Crystal  Symmetry  System  Method  Remark  Result
clean Ru(0001) surface  -  band of the W-F stretch of F bonded to W (one mode per cell) at the reacting site after the step WF6 → WF5* + F*, simulation cell of 1.0 nm²  r2SCAN+rVV10  the product may have lower forms  mean length of the stretching bonds 1.850 Å; Cartesian force constant between the bond's two atoms (along the bond) 27.4 eV/Å²
wurtzite zinc oxide  No. 186  Zn-vacancy-assisted migration of Zn-site Sc, path: the lowest for long-range travel within one plane, charge -1  DFT (r2SCAN)  a rival form or path lies close; not checked against measurements  lowest principal value of the saddle's elastic dipole less the ground state's orientation average (positive if it expands the crystal) -0.8 eV; middle principal value of the saddle's elastic dipole less the ground state's orientation average (positive if it expands the crystal) 1.7 eV; highest principal value of the saddle's elastic dipole less the ground state's orientation average (positive if it expands the crystal) 8.3 eV
single adsorbed Pt atom on Pt(111) with S coadsorbed at 0.25 ML  -  -  RPBE  not checked against measurements; the added element's arrangement is assumed  hopping diffusion barrier in the easiest direction 0.358 eV
amorphous InGaO_x (In/Ga = 2/1)  -  O atom (neighbours Ga at 1.86 Å (which has 3 O), In at 2.06 Å (5 O), In at 2.11 Å (5 O); 2.39 Å from the defect) at an O vacancy (charge 0; the missing O was bonded to 2 In and 1 Ga; nearest metals Ga at 1.6 Å, In at 1.9 Å, In at 2.6 Å, Ga at 3.1 Å and In at 3.6 Å)  r2SCAN with half a core hole  such values missed their lab check; a learned potential made the glass  shift of the onset of the O K-edge absorption (relative to the same atom without the defect) -0.48 eV; shift of the centroid of the O K-edge absorption (relative to the same atom without the defect) -0.30 eV
nickel monosilicide (NiSi)  No. 62  H-O pair, with H interstitial and O substituting off-center for Ni,, MnP structure, 96-atom host supercell  DFT (r2SCAN)  -  H-O distance (in the most stable configuration found) 2.53 Å
reaction MoH2(Cp)* → MoH(Cp)* + H* on Mo/Si-terminated tetragonal MoSi2(110)  -  -  RPBE//rev-vdW-DF2  this method puts whole depositions too far uphill  reaction energy (each species adsorbed separately) -0.13 eV
additional O atom in a-Ti60Ni40  -  in one cell, at the highest saddle of the easiest endless path, with nearby atoms Ti 1.93, Ni 1.96, Ti 1.97, Ti 2.08 Å away  DFT (r2SCAN)  a learned potential made the glass  Bader charge of O -1.33 e; rough partial volume of O 4.8 Å³; change in the cell's magnetic moment on adding O 0.04 μB; largest displacement of a host atom (one of Ni) 0.71 Å
solid Fe(C8H10O4)(CO)3 (C8H10O4 has SMILES C=C(C(=C)C(=O)OC)C(=O)OC)  -  P21/c phase, molecular solid, 4 formula units in each primitive cell  r2SCAN+rVV10//rev-vdW-DF2  the same calculation in rev-vdW-DF2 missed its lab check on differences between like compounds  static sublimation energy (no vibrations) 122.9 kJ/mol; sublimation enthalpy at 298 K 116.7 kJ/mol
amorphous indium gallium zinc oxide with an atomic ratio of In:Ga:Zn = 2:3:1  -  O atom (bonded to 1 In, 2 Ga and 1 Zn at 1.87 to 2.31 Å), defect-free, melt-quenched sample 5  HSE06 on r2SCAN geometries  such values missed their lab check; a learned potential made the glass  quadrupole coupling C_Q of ¹⁷O 3.07 MHz
corundum (alumina)  -  Mg(Al)–Zr(Al) complex, charge -1, spin 1/2, about C1 symmetry, nucleus: Zr with 6 O at 1.97 to 2.21 Å, part of the defect and with the most spin  DD-PBE0 on HSE06 geometries  not checked against measurements  quadrupole coupling eQVzz/h of ⁹¹Zr -44.7 MHz
β-gallium oxide  -  C(O)–Fe(Ga) complex, charge +3, spin 2, on the Ga site with 6 O at a mean 2.00 Å and the O site with 3 Ga at a mean 1.87 Å, about Cs symmetry, nucleus: O with 1 C at 1.29 Å and 1 Ga at 1.96 Å, 2.71 Å from the atom with the most spin, mean of 2 alike  r2SCAN on HSE06 geometries  -  net spin on the atom (in its Voronoi cell) 0.026 electrons
a-InGaZnO4 (6.9 OH/nm²)  -  band of the Sn-O stretch of O bonded to Ga, In and Sn (mixed with the In-O stretch of O bonded to Ga, In and Sn; Ga-O stretch of O bonded to Ga, In and Sn; one mode per cell) at the reacting site after the step O-SnMe3* + H2O → O-SnMe2(OH)* + CH4 (earlier: SnMe4 binds at O-H and loses Me as CH4), simulation cell of 1.2 nm²  DFT (PBEsol)  not checked against measurements; one small patch, and a learned potential made the glass; another conformer than in r2SCAN+rVV10; the product may have lower forms; rough, from few k-points  infrared intensity (per cell, summed over both in-plane directions) 320 km/mol
HfO2 on Si(110) with an interfacial SiO2 layer  -  Si atom (bonded to 4 O at 1.62 to 1.63 Å; 4.4 Å from the defect's centre; 1.1 Å into the amorphous SiO2 from the Si/SiO2 interface at the channel's lower face) at interstitial H (charge -1; 0.6 Å into the amorphous SiO2 from the SiO2/HfO2 interface nearest the channel's lower face) in a stack  r2SCAN ΔSCF on HSE06 geometries  atoms' shifts narrowly missed their lab check; one small model of the interface; the frozen core made Si's shifts 12% too large in test molecules; includes this model's interface dipole  core-level Si 2p binding-energy shift (relative to the mean line inside the Si without the defect) 3.25 eV
amorphous indium gallium zinc oxide with an atomic ratio of In:Ga:Zn = 1:2:1  -  O atom (bonded to 2 In, 1 Ga and 1 Zn; 2.87 Å from the defect) at interstitial H (charge -1; as H on metal; nearest metals Ga at 1.6 Å, Zn at 2.1 Å, In at 2.8 Å, Zn at 3.0 Å and Zn at 3.2 Å)  DFT (r2SCAN)  such values missed their lab check; a learned potential made the glass; usually not the lowest form at this charge  quadrupole coupling C_Q of ¹⁷O 2.88 MHz; field-gradient asymmetry η 0.72
ZrO2(-111) (monoclinic, hydroxylated, bridging OH at 4.5 nm⁻²)  -  C atom (bonded to 3 H and Pt; one of 3 alike) of intact adsorbed Pt(MeCp)Me3, surface coverage 0.75 nm⁻²  r2SCAN ΔSCF on r2SCAN+rVV10 geometries  not checked against measurements  core-level C 1s binding-energy shift (relative to C bonded to 3 H and Pt in gaseous Pt(MeCp)Me3) -0.57 eV; initial-state part of the C 1s shift (relative to C bonded to 3 H and Pt in gaseous Pt(MeCp)Me3) 0.26 eV; final-state (screening) part of the C 1s shift (relative to C bonded to 3 H and Pt in gaseous Pt(MeCp)Me3) -0.83 eV
silicon carbide (SiC)  No. 216  arsenic on the silicon sublattice at the Si-core Lomer dislocation, Burgers vector 1/2⟨110⟩, line along ⟨110⟩, glide plane (001), core structure: 5/7 ring, one defect per 12.3 Å of line  HSE06 on r2SCAN geometries  the same calculation in r2SCAN missed its lab check in Si; the crystal between the cell's cores is strongly sheared  binding energy to the dislocation (positive if they attract, charge +1) 0.73 eV
zircon-type hafnium silicate  -  La(Hf)–V(O) complex, charge 0, spin 1/2, about Cs symmetry, nucleus: La with 7 O at 2.30 to 2.46 Å, part of the defect, 3.57 Å from the atom with the most spin  r2SCAN on HSE06 geometries  this charge is never the stable one; the isotropic part lacks core polarization  isotropic ¹³⁹La hyperfine coupling a 133 MHz; axial ¹³⁹La hyperfine coupling b (A∥ = a + 2b) 31.0 MHz
free-standing (100) slab of polar orthorhombic (Pca21) Hf0.5Zr0.5O2 with 6 cation layers  -  polarization on c, alternating Hf and Zr layers, (1×2) cell, bare surfaces, 2 Ga-for-Hf substitution and 1 O vacancy per 51 Å² cell, dopants in the middle layers  PBEsol on r2SCAN+rVV10 geometries  not checked against measurements; the doped film is only metastable; its sign can depend on which middle layer the dopants took  change on doping in the vacuum-level step (face with the higher vacuum level before doping minus face with the lower vacuum level before doping) 0.62 eV
perovskite-phase SrZrO3 with 1 zinc and 2 niobium co-substituted for zirconium in every 8 formula units  -  most stable configuration found, fully relaxed, P-1 symmetry, pseudocubic a ≤ b ≤ c  PBEsol on r2SCAN+rVV10 geometries  not checked against measurements  mean Born effective charge of Nb along a 7.23 e; mean Born effective charge of Nb along b 6.85 e; mean Born effective charge of Nb along c 6.83 e; mean Born effective charge of Zr along a 6.03 e; mean Born effective charge of Zr along b 6.04 e; mean Born effective charge of Zr along c 6.03 e
a-SiO2 (4.1 OH/nm²)  -  band of the bend of OH bonded to Si (mixed with the Si-O stretch of OH bonded to Si; motion of the slab's own bonds; the 3rd highest in wavenumber of 3 such; 2 modes per cell) at the reacting site before the step O-H* + SiH3(NiPr2) → O-SiH3* + HNiPr2, simulation cell of 1.5 nm²  r2SCAN+rVV10  such values missed their lab check in r2SCAN+rVV10; one small patch, and a learned potential made the glass  harmonic wavenumber (intensity-weighted mean) 862 cm-1
I-doped SnO2 (P42/mnm, 1.04% of O sites substituted, 5.7×10²⁰ cm⁻³)  -  periodic neutral doping, host r2SCAN lattice, single mirror plane at the site, without spin-orbit coupling  DFT (r2SCAN)  the same calculation in HSE06 missed its lab check; another form is close in energy, and other methods may prefer it  Fermi level above the valence band edge 2.726 eV; rise of the absorption edge 1.067 eV; optical effective mass of the electrons 0.350 m_e; unscreened plasma energy 1.50 eV
amorphous indium gallium zinc oxide with an atomic ratio of In:Ga:Zn = 5:1:3  -  In atom (with a share of the trapped electrons; neighbours O at 2.07, 2.17, 2.21 and 2.23 Å; nearest metal Zn at 3.04 Å; 1.83 Å from the defect) at an O vacancy with one H 3.8 Å away (charge -1; as H on metal; the missing O was bonded to 1 Ga and 2 Zn; the metals nearest to the vacant site are In at 1.6 Å, In at 1.8 Å, Zn at 1.9 Å, Zn at 3.5 Å and In at 3.6 Å)  r2SCAN ΔSCF  not checked against measurements; a learned potential made the glass; it may ionize in a larger cell; metals trap two of the electrons, and in HSE06 such forms are almost never as stable as charge +1; without the cell's charged background, about 0.2 eV higher per unit of positive charge  core-level In 3d binding-energy shift (relative to its element's mean in the defect-free film) -0.55 eV
adsorbed titanium cluster of 6 atoms on clean monoclinic HfO2(-111)  -  -  r2SCAN+rVV10  this method missed its lab check; reactions weren't searched for, so a lower one may exist  energy of a form that breaks surface bonds, relative to the lowest intact form -0.40 eV
gas-phase insertion reaction of SiHCl with SiH2I2 giving SiH2ClSiHI2  -  -  ωB97M-V//ωB97X-D3(BJ)  -  reaction enthalpy at 298 K -182.4 kJ/mol; Gibbs energy of reaction at 100 °C and 1 bar -122.4 kJ/mol; Gibbs energy of reaction at 200 °C and 1 bar -105.4 kJ/mol; Gibbs energy of reaction at 300 °C and 1 bar -88.4 kJ/mol; Gibbs energy of reaction at 400 °C and 1 bar -71.5 kJ/mol
Li interstitial in a-HfSiO4  -  q = +1, cell-to-cell mean  DFT (r2SCAN)  a learned potential made the glass  Bader charge of Li (at the transition state of migration) 0.91 e; net spin moment (at the transition state of migration) 0.0 μB; distance from Li to its nearest atom (at the transition state of migration) 1.91 Å; strain energy of the glass (at the transition state of migration) 0.69 eV
O diffusion along the coincidence interface of Mo(110) with N-terminated WC-type TaN(0001)  -  matched at 15:14 surface cells, rotated by 0.4°, TaN strained by 1.4% and -0.7%  DFT (PBEsol)  the same calculation in r2SCAN missed its lab check; an idealized interface  energy of the substitutional O above the most stable state of O there 1.01 eV
cobalt disilicide (CoSi2)  No. 225  point defect La(Co), rich limits from the elemental reference phases or the onset of spontaneous vacancy formation, neglecting secondary compound phases  optB86b-vdW on r2SCAN geometries  not checked against measurements  solution energy (Co-rich, La from bulk La) 4.92 eV; solution energy (Si-rich, La from bulk La) 3.57 eV
V-doped SiGe (F-43m, 7.3×10²⁰ cm⁻³, 3.12% of Ge sites substituted)  -  ordered alloy, neutral dopants in a periodic supercell, undoped r2SCAN lattice parameters, without SOC  TASK on r2SCAN geometries  not checked against measurements  Fermi level below the valence band edge (undoped host with as many holes in rigid bands) 0.329 eV; density of states at the Fermi level (undoped host with as many holes in rigid bands) 3.6e+21 per eV per cm³
amorphous InZnO_x (In/Zn = 2/1)  -  Zn atom (bonded to 4 O; 2.66 Å from the defect) at interstitial H (charge +1; as a hydroxyl; nearest metals Zn at 2.5 Å, In at 2.6 Å, In at 2.6 Å, Zn at 2.7 Å and In at 2.8 Å)  DFT (r2SCAN)  not checked against measurements; a learned potential made the glass; without the cell's charged background, about 0.2 eV higher per unit of positive charge; with the core hole its sign may differ  initial-state Zn 1s binding-energy shift (relative to its element's mean in the defect-free film) 0.01 eV; initial-state Zn 1s binding-energy shift (relative to the same atom without the defect) 0.21 eV
reaction HCl* → Cl* + H* on Al-terminated RuAl(100) precovered with 5.6 Cl per nm²  -  A = 1.07 nm²  r2SCAN+rVV10//rev-vdW-DF2  the same calculation in rev-vdW-DF2 missed its lab check on clean surfaces' barriers; an adsorbed state may be short-lived; the search may have missed a lower arrangement of the layer  activation barrier from the adsorbed reactant 0.42 eV
IrAl  No. 221  Cr diffusion via vacancies, substitutional on the Ir site, paired with V_Ir  DFT (r2SCAN)  not checked against measurements; the ideal crystal is unstable in this method; an upper bound; activation energies built on it missed their lab check  migration barrier (in all three dimensions) 5.16 eV; top of the highest hop in which the guest moves (above the lowest guest-vacancy pair) 2.83 eV
diamond (carbon)  -  point defect O(C), spin state with total moment 0 μB for defect charge +2 and 1 μB for defect charge +1  DD-r2SCAN  such values missed their lab check  relaxation energy (charge +2, from the geometry of charge +1) 0.40 eV; Huang Rhys factor (charge +2, from the geometry of charge +1) 9.7; effective phonon energy (charge +2, along the +2/+1 configuration coordinate) 42 meV; relaxation energy (charge +1, from the geometry of charge +2) 0.90 eV; Huang Rhys factor (charge +1, from the geometry of charge +2) 11; effective phonon energy (charge +1, along the +2/+1 configuration coordinate) 81 meV